First-principles data

## reaction W(Cp)* + O* → W(cyclo[CCHCHCHCH])* + OH* on W(110)
harmonic transition-state theory on rev-vdW-DF2 results
remark: this method missed its lab check on barriers; an adsorbate's ring lies on the surface, and has nearly left its metal
log10 of the backward rate constant in s⁻¹ (300 °C, per site at unit coverages): 8.9

## OCHCC(O)O* dissociation to CHCC(O)O* + O* at the (100) surface of iridium
optB88-vdW//rev-vdW-DF2 results
remark: the same calculation in rev-vdW-DF2 missed its lab check; the barrier may be too low, as DFT didn't follow the whole path
activation barrier from the adsorbed reactant: 1.05 eV

## α-cristobalite SiO₂(101) surface with 4.9 single silanol groups/nm², reaction O-InMe2* + H2O2 → O-InMe(OMe)* + H2O (oxidant's insertion; following O-H* + InMe3 → O-InMe2* + CH4; the grafted In is bonded to one O and one OH of the surface), lateral cell size 1.63 nm²
HSE06-D3(BJ)//r2SCAN+rVV10 with a ωB97M-V cluster correction results
remark: not checked against measurements
adsorption energy before reaction (negative if bound): -0.86 eV

## gaseous GaHF2, name: difluorohydridogallium
G0W0@ωB97X-D3(BJ)//ωB97X-D3(BJ) results
binding energy of occupied level 1 (counted from the highest, with levels of like energy grouped): 13.5 eV

## the third transition state in the aqueous cleavage of the Ti-N bond of TiF3-NH2 (a cluster model of the oxidised surface of a nitride of Ti) by H2O2 (keeping its O-O bond), 3 further explicit waters, etchant at 1 mol/L, a path on which the metal first binds the new group; at this point: Ti-N breaks and H transfer
ωB97M-V/SMD//B3LYP-D4 results
Ti-N Wiberg bond order (bond to the leaving group): 0.07
intrinsic atomic orbital charge on the central Ti: 1.58 e
intrinsic atomic orbital charge on the leaving N: -0.85 e

## NH₂- and NH-covered beta-phase Si₃N₄(0001) (6.0 and 6.0 per nm², respectively), N atom (in Cl3H5HfN3Ti; bonded to H, Ti and Hf) of the adsorbed product of the step Hf-N-H* + TiCl4 → Hf-N-TiCl3* + HCl (earlier: HfCl4 binds at N-H and loses Cl as HCl, then NH3 replaces the grafted group's Cl with NH2, releasing HCl (three times)), 0.67 nm⁻² coverage
PBEsol ΔSCF on r2SCAN+rVV10 geometries results
remark: its lab check passed, but had no case like this; the product may have lower forms
core-level N 1s binding energy (from the vacuum level of the adsorbate-free surface, calibrated to one measured line): 400.19 eV
core-level N 1s binding-energy shift (relative to the substrate's own line): -0.36 eV

## zinc blende gallium(III) arsenide, Ga-on-As antisite (Ga_{As}), spin magnetic moments of 3 and 2 μB in charge states +1 and 0, respectively
DD-r2SCAN results
remark: the spin is unsure; from an extrapolated curve; such barriers missed their lab check, and real ones can be far lower
classical capture barrier from the configuration-coordinate curves (electron capture at charge +1): 0.71 eV

## 3-atom Sb cluster on clean Ge(100), p(2×2) asymmetric-dimer reconstruction, lowest-energy geometry found, no chemical reaction with the support
r2SCAN+rVV10 results
remark: this method missed its lab check; may include a change of the surface itself; the intact adatom is only metastable
binding energy per atom against isolated adatoms (positive if bound): 0.40 eV
energy to detach one atom as an isolated adatom: -0.04 eV

## clean monoclinic HfO₂(001) slab, F atom (bonded to Mo, and to 2 Hf of the surface) of intact adsorbed MoF6, 0.95 nm⁻² coverage
HSE06 ΔSCF on r2SCAN+rVV10 geometries results
remark: not checked against measurements; the surface is metastable, as it has a lower form; partly dissociated, with a bond stretched by over 18%; at best metastable, as a reacted form is lower; a bond of the surface opens
core-level F 1s binding-energy shift (relative to F bonded to Mo in gaseous MoF6): -2.20 eV

## zinc blende aluminium phosphide in F-43m, No. 216, interstitial Ni (Niᵢ), neutral charge state
HSE06 (partly with r2SCAN force constants) + T-matrix results
remark: not checked against measurements; rough, as an atom is too loosely held to be harmonic
lowest resonant phonon-scattering frequency (sharp or broad, from the scattering phase shifts): 1.3 THz

## reaction Ni(Me-amd)2(g) + Al(C2H5)3(g) → Ni(s) + Al(Me-amd)(C2H5)2(g) + CH3NC(CH3)NCH2(g) + C2H6(g), Me-amd: N,N'-dimethylacetamidinate
ωB97M-V with measured sublimation enthalpies results
remark: this method missed its lab check
reaction enthalpy at 298 K: -2.21 eV

## PdSi in Pnma, free-standing 0.87 nm diameter [010] nanowire, 14 atoms per repeat, as Pd7Si7, 300 K, current along the wire, by projection on atomic spheres
DFT-r2SCAN results
share of the ballistic conductance (on the undercoordinated atoms): 84.0 %

## otherwise uncovered germanium (001) surface with 2×1 periodicity, reaction CH3* + H* → CH4(g) (recombinative desorption) at facing atoms of two dimer rows (Ge-CH3 and Sn-H), lateral cell area of 2.56 nm²
transition-state theory on HSE06-D3(BJ)//r2SCAN+rVV10 results
remark: r2SCAN+rVV10 missed its lab check on barriers
log10 of the rate constant of crossing the barrier in s⁻¹ (300 °C): -3.7
log10 of the rate constant of crossing the barrier in s⁻¹ (400 °C): -1.2
log10 of the rate constant of crossing the barrier in s⁻¹ (500 °C): 0.6

## adsorbate-free β-Ga₂O₃(010) surface, band of the Ga-O stretch of O bonded to Ga and Mo (one mode per cell) at the reacting site after the step MoO2Cl2 → MoO2Cl* + Cl*, A_cell = 1.4 nm²
rev-vdW-DF2 results
remark: such values missed their lab check in r2SCAN+rVV10; other bonds also changed, which the equation doesn't show; the product may have lower forms
harmonic wavenumber: 472 cm-1

## monoclinic zirconium oxide, Pd dopant on a Zr site (Pd_{Zr}), charge -1, spin 1/2, about C1 symmetry, nucleus: O with 2 Zr at 2.00 to 2.08 Å and 1 Pd at 2.24 Å, 2.24 Å from the atom with the most spin
DD-PBE0 on HSE06 geometries results
isotropic ¹⁷O hyperfine coupling a: -87.2 MHz
axial ¹⁷O hyperfine coupling b (A∥ = a + 2b): -19.9 MHz
quadrupole coupling eQVzz/h of ¹⁷O: -3.00 MHz
net spin on the atom (in its Voronoi cell): 0.127 electrons

## MgO in Fm-3m, B on Mg's site next to Na on Mg's site, in its lowest form at each charge
DFT-r2SCAN results
remark: not checked against measurements
lowest principal value of the elastic dipole (positive if it expands the crystal) (charge 0): 2.4 eV
middle principal value of the elastic dipole (positive if it expands the crystal) (charge 0): 5.3 eV
highest principal value of the elastic dipole (positive if it expands the crystal) (charge 0): 11.5 eV

## BH₃(ads) → BH₂(ads) + H(ads) on Mo(110) at an O precoverage of 10.7 nm⁻², lateral cell area: 1.12 nm²
optB88-vdW//rev-vdW-DF2 results
remark: not checked against measurements; the layer rearranges into a higher form than its reference, and a lower one may exist; the layer rearranges into a lower form than its reference; the layer has a lower arrangement that the search missed
reaction energy (each species adsorbed separately): -0.14 eV

## aqueous [Ru(CH2N5)2(H2O)4], octahedral, singlet, ligand bound by 2 ring N; ligand, in any protonation state: 5-aminotetrazolate
ωB97M-V/SMD//B3LYP-D4 with 12 explicit outer waters results
total intrinsic atomic orbital charge on the outer waters: 0.00 e

## P substituting for Cu at the coincidence interface of Al-terminated θ-CuAl2(001) with N-terminated WC-type TaN(0001), substituting on the most compressed Cu site, one solute atom per 1.08 nm², matched at 3:15 surface cells, rotated by 15°, TaN strained by 0.1% and -3.7%
DFT-r2SCAN results
remark: not checked against measurements; an idealized interface, with no sites tried inside the TaN
segregation energy from a substitutional site in bulk CuAl2 (negative if bound): -0.51 eV

## amorphous 2:1:1 indium-gallium-zinc oxide, In atom (neighbours O at 2.06, 2.15, 2.20 and 2.25 Å; H at 1.77 Å; nearest metal Zn at 3.03 Å; 1.77 Å from the defect) at an O vacancy with one H 2.6 Å away (charge -1; as H on metal; the missing O was bonded to 2 In and 2 Zn; the metals nearest to the vacant site are Zn at 1.6 Å, In at 1.9 Å, In at 2.1 Å, Zn at 2.5 Å and Zn at 3.5 Å)
LAK ΔSCF on r2SCAN geometries results
remark: not checked against measurements; a learned potential made the glass; metals trap two of the electrons, and in HSE06 such forms are almost never as stable as charge +1; without the cell's charged background, about 0.2 eV higher per unit of positive charge
core-level In 3d binding-energy shift (relative to its element's mean in the defect-free film): -0.08 eV

## α-aluminium oxide, Ca dopant on an Al site next to a F dopant on an O site (Ca_{Al}–F_{O}), charge +2, spin 1, about C1 symmetry, nucleus: Al with 6 O at 1.80 to 2.13 Å, 6.47 Å from the atom with the most spin
DFT-HSE06 results
quadrupole coupling eQVzz/h of ²⁷Al: -6.69 MHz
field-gradient asymmetry η: 0.83
net spin on the atom (in its Voronoi cell): -0.006 electrons
net s spin on the atom (in its PAW sphere): -0.003 electrons
net p spin on the atom (in its PAW sphere): -0.004 electrons
net d spin on the atom (in its PAW sphere): -0.001 electrons

## rutile stannic oxide in P4₂/mnm, No. 136, Cd dopant on a Sn site (Cd_{Sn}), charge -1, spin 1/2, about C2h symmetry, nucleus: Sn with 6 O at 1.98 to 2.08 Å, 3.89 Å from the atom with the most spin, mean of 2 alike
r2SCAN on HSE06 geometries results
net spin on the atom (in its Voronoi cell): 0.000 electrons

## hexagonal lanthanum(III) oxide in P-3m1, No. 164, C dopant on an O site (C_{O}), spin state with total moment 1 μB for defect charge +3 and 2 μB for defect charge +2, metastable form of the defect at charge +3
DFT-r2SCAN results
remark: one charge is never the lowest (negative U); such values missed their lab check
relaxation energy (charge +3, from the geometry of charge +2): 1.06 eV
Huang Rhys factor (charge +3, from the geometry of charge +2): 32
effective phonon energy (charge +3, along the +3/+2 configuration coordinate): 27 meV
relaxation energy (charge +2, from the geometry of charge +3): 1.09 eV
Huang Rhys factor (charge +2, from the geometry of charge +3): 35
effective phonon energy (charge +2, along the +3/+2 configuration coordinate): 26 meV

## antipolar o-Hf₀.₅Zr₀.₅O₂ (Pbca) with 12.5% of cation sites occupied by Y and 6.25% by Mo, zero pressure, one Hf₁₃Zr₁₃Y₄Mo₂O₆₄ SQS
DFT-PBEsol results
remark: not checked against measurements
energy relative to the polar Pca21 phase: -2.2 meV per formula unit

## oxygen vacancy close to the Si(001)–SiO₂ interface in structural model 3, 5.7 Å into the amorphous SiO2 from interface 1, total charge 0, reaction: Si-Si + H2O → Si-OH + H-Si
r2SCAN+rVV10 results
remark: one path at one site in one model; not checked against measurements
forward barrier: 1.35 eV
reverse barrier: 3.10 eV
reaction energy (final less initial state): -1.75 eV

## wurtzite ZnO in P63mc, N on O's site next to interstitial Zn, charge +1, C1 symmetry, local vibrational mode: the 3rd highest of 3 found about its light atoms, mostly of atoms other than the defect's N, in a phonon gap
HSE06 at r2SCAN's lattice results
remark: its lab check passed, but had no case like this
harmonic wavenumber: 292 cm-1

## amorphous ternary oxide containing indium and zinc in a mole ratio of 1 to 2, O atom (bonded to 2 In and 2 Zn at 1.97 to 2.28 Å), quenched structure 3, no defects
r2SCAN with semicore states results
remark: such values missed their lab check; a learned potential made the glass
quadrupole coupling C_Q of ¹⁷O: 2.66 MHz

## bare Co(0001), surface Co atom (bonded to 9 Co, and to N of the adsorbate; 0.2 Å above the adsorbate-free surface's top heavy atom) beside intact adsorbed HNMe2, coverage 1.19 per nm²
r2SCAN ΔSCF on r2SCAN+rVV10 geometries results
remark: its lab check passed, but had no case like this; about the mean of a spin-split line
core-level Co 2p3/2 binding-energy shift (relative to the substrate's own line): -0.07 eV
initial-state part of the Co 2p3/2 shift (relative to the substrate's own line): -0.16 eV
final-state (screening) part of the Co 2p3/2 shift (relative to the substrate's own line): 0.09 eV

## solid-phase Mn(C₉H₉S)(CO)₃, P21/m molecular crystal with 2 formula units in the primitive unit cell
r2SCAN+rVV10//rev-vdW-DF2 results
remark: the same calculation in rev-vdW-DF2 missed its lab check on differences between like compounds
static sublimation energy (no vibrations): 117.4 kJ/mol
sublimation enthalpy at 298 K: 112.2 kJ/mol

## wurtzite gallium(III) nitride, Li dopant on a Ga site next to interstitial Li (Li_{Ga}–Liᵢ), charge 0, spin 1/2, about Cs symmetry, nucleus: Ga with 4 N at 1.94 to 1.95 Å, 4.37 Å from the atom with the most spin, mean of 2 alike
DFT-HSE06 results
quadrupole coupling eQVzz/h of ⁶⁹Ga: 4.06 MHz
field-gradient asymmetry η: 0.32
net spin on the atom (in its Voronoi cell): 0.001 electrons
net d spin on the atom (in its PAW sphere): 0.001 electrons

## tetragonal strontium titanium oxide in I4/mcm, No. 140, Os dopant on a Ti site (Os_{Ti}), +1 charge state, S = 3/2, symmetry close to C1
DD-PBE0 on HSE06 geometries results
remark: some of the distortion may be the host's own
net spin on all the O atoms: 1.01 electrons
net spin on all the Os atoms: 1.87 electrons
net spin on all the Sr atoms: 0.02 electrons
net spin on all the Ti atoms: 0.10 electrons

## CCHCHCHCHC* dissociation to CCHCHCHCC* + H* at the (111) surface of platinum
rev-vdW-DF2 results
remark: not checked against measurements
reaction energy (each species adsorbed separately): 0.34 eV